| crystal | space group | system | functional | remark | result |
|---|---|---|---|---|---|
| palladium nickel silicide PdNiSi2 | Pmn21 | neutral point defect N_i, 32-atom cell | r²SCAN | - | N(E) within ~0.4 eV of EF 0.251 states/eV per atom |
| NbSi7C8 | P3m1 | - | GFN1-xTB (tight binding) | - | N(E) within ~0.4 eV of EF 0.221 states/eV per atom |
| hafnium zirconium titanium nitride HfZrTi2N4 | P-1 | - | r²SCAN | - | N(E) within ~0.4 eV of EF 0.392 states/eV per atom |
| PdNiGe | Pmn21 | - | GGA-PBE | - | N(E) within ~0.4 eV of EF 0.379 states/eV per atom |
| L12 FePd3 | - | point defect Mn_Fe, 12.5% Mn | GGA-PBE | - | N(E) within ~0.4 eV of EF 0.971 states/eV per atom; spin polarisation in the vicinity of the Fermi level -41.83 %; net μ_spin per cell 33.96 μB; largest single-site spin moment (m_max) 3.891 μB |
| half-Heusler TaCoSb | - | neutral point defect v_Sb, 24-atom cell | GGA-PBE | doubtful | N(E) within ~0.4 eV of EF 0.527 states/eV per atom |
| MgCu3S2Se2 | P3m1 | Bi substituting for Mg, 1 in 4 | r²SCAN | - | N(E) within ~0.4 eV of EF 0.579 states/eV per atom |
| tin copper oxide SnCuO2 | - | nanosheet | LDA | doubtful | N(E) within ~0.4 eV of EF 0.317 states/eV per atom |
| Janus PtSSe | P3m1 | - | rev-vdW-DF2 | - | N(E) within ~0.4 eV of EF 0.201 states/eV per atom |
| TiWAl3Sn intermetallic | Fdd2 | - | PBEsol+SOC | - | N(E) within ~0.4 eV of EF 0.623 states/eV per atom |
| CaCu5 intermetallic | P6/mmm | neutral point defect v_Ca, 36-atom cell | GGA-PBE | - | N(E) within ~0.4 eV of EF 0.367 states/eV per atom |
| CrAu7 intermetallic | Fm-3m | neutral point defect v_Au (next to 12 Au), 32-atom cell | GGA-PBEsol | - | N(E) within ~0.4 eV of EF 0.358 states/eV per atom; spin polarisation in the vicinity of the Fermi level 12.58 %; net μ_spin per cell 17.68 μB; largest single-site spin moment (m_max) 3.709 μB |
| CoPd2NiGe4 | Pm | Ga substituting for Ge (site 1 of 4), 25% Ga | LDA | - | N(E) within ~0.4 eV of EF 0.374 states/eV per atom |
| HfTi4N5 | R-3m | O substituting for N (site 2 of 3), 5% O | r²SCAN | - | N(E) within ~0.4 eV of EF 0.387 states/eV per atom |
| NbW6 intermetallic | Fmmm | - | AM05 | - | N(E) within ~0.4 eV of EF 0.422 states/eV per atom |
| Pt3CuAl4 intermetallic | R3 | neutral point defect v_Cu, 32-atom cell | GGA-PBEsol | doubtful | N(E) within ~0.4 eV of EF 0.186 states/eV per atom |